DFT results

At the r²SCAN level, Al at the coincidence interface of Rh(111) with Al-terminated α-Al2O3(0001) (preferred site, area per solute 0.75 nm², surface cell ratio 3:1, relative rotation 30°, residual Al₂O₃ strain -2.2% / -2.2%) (remark: an idealized interface, with no sites tried inside the Al2O3; the host has moments that may be an artifact) shows a nearest Rh neighbor distance of the Al solute of 2.62 Å and a Voronoi cell volume of the Al solute of 13.3 Å3. According to r²SCAN, Al at the Σ7 (321)[-111] symmetric tilt grain boundary in fcc Rh (most stable site, one solute atom per 0.81 nm²) has a nearest Rh neighbor distance of the Al solute of 2.44 Å, a Q_Bader(Al solute) of 2.09 e and a Voronoi cell volume of the Al solute of 13.6 Å3.